Calculated properties

* GaAl2N3 in P6_3mc: GGA-PBEsol (remark: without LO-TO splitting) highest zone-center phonon 837 cm-1
* Al5C3N in P6_3mc, [11-20] axis strained uniaxially by -0.5%: GGA-PBEsol lowest optical phonon at the zone centre (negative if imaginary) 80.40 cm⁻¹, mean electronic relative permittivity 7.255, long-wavelength refractive index (mean over directions) 2.694
* HgPb3Se3Te in R3m: r²SCAN formation energy -0.43 eV/atom
* Ge5Si in P3m1, [0001] axis strained uniaxially by -0.8%: GGA-PBEsol energy relative to the unstrained cell 0.668 meV/atom, uniaxial stress, positive in tension -1.199 GPa
* Ag2InAlTe4 in I-4: GGA-PBEsol formation energy -0.26 eV/atom
* GeSi3C3Sn in Cm, -0.5% (010) biaxial strain: HSE computed smallest direct gap 0.711 eV
* SrCu2Ge in R-3m, in the SrCu2Sn lattice: r²SCAN resistivity from phonons at 300 K (in the basal plane) 28.44 μΩ cm, resistivity from phonons at 300 K (along c) 90.65 μΩ cm, electron-phonon coupling constant λ 0.479, electrons' mean free path at 300 K 6.613 nm
* SiH3I in Pmn2_1, pressure: 3 GPa: CHGNet 0.3.0+D3(BJ) (machine-learned potential) (remark: without LO-TO splitting) highest zone-center phonon 2498 cm-1
* Mn2GaGe in Fm-3m: PET-OMat-S (machine-learned potential) volume 12.9 Å³/atom
* K2NaInI4 in P2/m, [010] axis strained uniaxially by +0.75%: GGA-PBEsol volume 40.0 Å³/atom
* LiAgZnSiSe4 in I-4: r²SCAN-L formation energy -0.65 eV/atom
* Mo2RuNi in P4/mmm: r²SCAN volume 13.7 Å³/atom